Calculated properties

amorphous InGaZnO4 quenched at 270 K/ps, Zn atom (with a share of the trapped electrons; neighbours O at 1.91, 1.94 and 1.94 Å; nearest metal Zn at 2.42 Å; 3.64 Å from the defect) at interstitial H (charge -1; as a hydroxyl; nearest metals In at 2.7 Å, In at 2.8 Å, Ga at 3.2 Å, In at 3.5 Å and Zn at 3.5 Å) | r2SCAN ΔSCF (remark: not checked against measurements; a learned potential made the glass; it may ionize in a larger cell; metals trap two of the electrons, and in HSE06 such forms are almost never as stable as charge +1; without the cell's charged background, about 0.2 eV higher per unit of positive charge) | core-level Zn 2p binding-energy shift (relative to its element's mean in the defect-free film) -0.59 eV